Computed values

Compound; Case; Method; Remark; Result
distorted, bare (100) slab of cubic TaN; C atom (bonded to 3 H and Si, and to Ta of the surface) of intact adsorbed SiMe2(NMe2)2, surface coverage 0.65 nm⁻²; r²SCAN+rVV10; "the thin slab distorts; the surface is metastable, as it has a lower form; partly dissociated, with a bond stretched by over 18%"; "shortest C-H bond distance 1.09 Å; maximum C–H bond length 1.10 Å; bond length d(C-Si) 1.90 Å; C–Ta bond length to the surface 2.81 Å; height along the surface normal, measured from the adsorbate-free slab's topmost heavy atom 2.1 Å"
CH3-functionalized a-SiO2 with 4.1 Si-CH3 sites per nm²; "C atom (in CH3; bonded to 3 H, and to Si of the surface) of reacted AlMe3 (split into C2H6Al (on O) and CH3 (on Si)), surface coverage 0.69 nm⁻²"; r²SCAN+rVV10; "one small patch, and a learned potential made the glass; other products may be lower"; "shortest C-H bond distance 1.09 Å; maximum C–H bond length 1.10 Å; C–Si bond length to the surface 1.86 Å; height along the surface normal, measured from the adsorbate-free slab's topmost heavy atom -0.5 Å"
pristine hexagonal La2O3(0001); "C atom (in C2H3O2; bonded to 3 H and C) of reacted acetic acid (split into C2H3O2 (on La) and H (on O)), surface coverage 0.83 nm⁻²"; r²SCAN+rVV10; other products may be lower; "shortest C-H bond distance 1.09 Å; maximum C–H bond length 1.10 Å; r(C-C) 1.51 Å; height along the surface normal, measured from the adsorbate-free slab's topmost heavy atom 2.9 Å"
gaseous acetic acid (AcOH); C atom (bonded to 3 H and C), molecule in isolation; r²SCAN+rVV10; -; "shortest C-H bond distance 1.08 Å; maximum C–H bond length 1.09 Å; r(C-C) 1.50 Å"
bare RuAl(110); "C atom (bonded to 3 H and Ga, and to Ru of the surface; one of 2 alike) of intact adsorbed GaMe3, coverage 1.00 per nm²"; r²SCAN+rVV10; at best metastable, as a reacted form is lower; "shortest C-H bond distance 1.09 Å; maximum C–H bond length 1.11 Å; bond length d(C-Ga) 2.02 Å; C–Ru bond length to the surface 2.57 Å; height along the surface normal, measured from the adsorbate-free slab's topmost heavy atom 2.7 Å"
pristine ruthenium (0001) substrate; "C atom (bonded to 3 H and Si; C-Si 1.89 Å) of intact adsorbed SiHMe3, surface coverage 0.99 nm⁻²"; r²SCAN+rVV10; at best metastable, as a reacted form is lower; "shortest C-H bond distance 1.09 Å; maximum C–H bond length 1.13 Å; height along the surface normal, measured from the adsorbate-free slab's topmost heavy atom 2.8 Å"
clean (-111)-oriented monoclinic ZrO2 surface; "C atom (in C9H24HfN3; bonded to 3 H and N; one of 3 alike) of the adsorbed product of the step Hf(NEtMe)4 → Hf(NEtMe)3* + NEtMe*, surface coverage 0.75 nm⁻²"; r²SCAN+rVV10; the product may have lower forms; "shortest C-H bond distance 1.09 Å; maximum C–H bond length 1.10 Å; bond length d(C-N) 1.46 Å; height along the surface normal, measured from the adsorbate-free slab's topmost heavy atom 1.9 Å"
pristine tungsten (110) substrate; "C atom (in C8H22MoN4; bonded to 2 H and N, and to 3 W of the surface; one of 2 alike) of reacted Mo(NMe2)4 (split into C8H22MoN4 (on W) and 2 × H (on W)), surface coverage 0.88 nm⁻²"; r²SCAN+rVV10; other products may be lower; "shortest C-H bond distance 1.11 Å; maximum C–H bond length 1.13 Å; bond length d(C-N) 1.44 Å; shortest C–W_surf bond distance 2.31 Å; longest adsorbate–surface C–W bond 2.48 Å; height along the surface normal, measured from the adsorbate-free slab's topmost heavy atom 1.8 Å"